Simulation summary

1. β-Si3N4(0001) at a coverage of 6.0 F nm⁻² plus 6.0 NH nm⁻², ligand transfer F* + Hhfac → hfac* + HF, which hands hfac to a top Si atom (originally bonded to 3 N and 1 F), periodic surface cell, 1.50 nm² in area: ωB97M-V//r²SCAN+rVV10 (remark: not checked against measurements) adsorption energy before reaction (negative if bound) -0.64 eV, reaction energy (from the separated reactants to the adsorbed products, before desorption) 0.28 eV, reaction energy (from the separated reactants to the separated products, in the surface's lowest form found) 0.47 eV
2. (100) silicon with a 2×1 dimer reconstruction and every dimer atom singly Cl-terminated, etch step (*Si)2(*SiCl)SiCl + Cl2(g) → (*Si)2SiCl2 + *SiCl2 (Cl2 breaking the Si-Si dimer bond; biaxially strained by -2%), simulation box with 1.14 nm² in-plane area: RPBE//r²SCAN+rVV10 (remark: not checked against measurements) adsorption energy before reaction (negative if bound) 0.11 eV, reaction energy (from the separated reactants to the product) 0.40 eV
3. Ge(111) with one H bonded to every outermost Ge atom, etch step (*Ge)SiHCl2 + H(g) → *Ge• + SiH2Cl2(g) (H• breaking the last Si-Ge back bond, from the Si side), periodic surface cell, 1.25 nm² in area: HSE06-D3(BJ)//r²SCAN+rVV10 with a ωB97M-V cluster correction (remark: not checked against measurements) adsorption energy before reaction (negative if bound) 0.05 eV
4. hydroxylated (101) surface of α-cristobalite SiO2, 4.9 OH nm⁻², all single silanols, reaction O-SiMe(OMe)2* + O3 → O-Si(OMe)2(OOOMe)* (oxidant's insertion; following O-H* + SiMe(OMe)3 → O-SiMe(OMe)2* + MeOH; the grafted Si is bonded to one O of the surface), slab model with a 1.63 nm² lateral cell: r²SCAN+rVV10 (remark: not checked against measurements) adsorption energy before reaction (negative if bound) -0.30 eV
5. hydroxylated wurtzite ZnO(10-10) with 3.0 terminal OH, 3.0 bridging OH and 3.0 H2O per nm², reaction O-H* + SiCl4 → O-SiCl3* + HCl (first ligand exchange), slab model with a 1.34 nm² lateral cell: HSE06-D3(BJ)//r²SCAN+rVV10 (remark: not checked against measurements) adsorption energy before reaction (negative if bound) -0.81 eV, reaction energy (from the separated reactants to the separated products, at the best site found) -0.86 eV, reaction energy (from the separated reactants to the adsorbed products, before desorption) -0.18 eV
6. clean a-HfO2 slab, reaction HfCl4 → HfCl3* + Cl* (dissociative adsorption), simulation box cross-sectional area: 1.19 nm2: r²SCAN+rVV10 (remark: not checked against measurements; includes a rearrangement of the surface; one patch of a glass that a learned potential made) adsorption energy before reaction (negative if bound) -3.46 eV
7. bixbyite-structure In2O3(111) fluorinated to 3.4 F per nm², ligand transfer F* + SiCl4 → Cl* + SiFCl3, which hands Cl to a top In atom (originally bonded to 3 O and 3 F), periodic surface cell, 1.78 nm² in area: RPBE//r²SCAN+rVV10 (remark: not checked against measurements; the reagent may bind far more strongly at the surface's O) adsorption energy before reaction (negative if bound) 0.36 eV
8. clean Co(0001), reaction Ni(CO)4 → Ni(CO)3* + CO* (dissociative adsorption), slab model with a 0.84 nm² lateral cell: r²SCAN+rVV10 (remark: not checked against measurements) adsorption energy before reaction (negative if bound) -2.97 eV, reaction energy (from the separated reactants to the product) -3.21 eV
9. AlN(000-1) covered with H, reaction InCH3(g) + H* → InH(CH3)* (insertion in a surface bond) at a surface N atom, 0.75 ML H (per top-layer atom), cell area 1.00 nm²: rev-vdW-DF2//r²SCAN+rVV10 (remark: not checked against measurements) adsorption energy before reaction (negative if bound) -1.08 eV, reaction energy (from the separated reactants to the product) -0.74 eV
10. AlOF in amorphous form, ligand transfer F* + B(CH3)3 → CH3* + BF(CH3)2, which hands CH3 to a top Al atom (originally bonded to 4 F and 2 O), periodic surface cell, 1.39 nm² in area: rev-vdW-DF2//r²SCAN+rVV10 (remark: not checked against measurements; one site of one small amorphous model; the starting site has a lower form) adsorption energy before reaction (negative if bound) -0.30 eV, reaction energy (from the separated reactants to the separated products) 0.71 eV, reaction energy (from the separated reactants to the adsorbed products, before desorption) 1.00 eV
11. bare α-Al2O3(1-102), etch step CH3F(g) → CH3 (on 1 O) + F (on 1 Al) (CH3F breaking its C-F bond), 1.22 nm² cell: RPBE//r²SCAN+rVV10 (remark: not checked against measurements) adsorption energy before reaction (negative if bound) -0.17 eV, reaction energy (from the separated reactants to the product) -0.94 eV
12. bare Cu2O(111), reaction TiCl4 → TiCl3* + Cl* (dissociative adsorption), 1.24 nm² cell: rev-vdW-DF2//r²SCAN+rVV10 (remark: not checked against measurements; includes a rearrangement of the surface; other bonds change too) adsorption energy before reaction (negative if bound) -2.75 eV